formula	space group	theory	calculated band gap [eV]
LaAuS2	P21/m	PBEsol+D3	1.41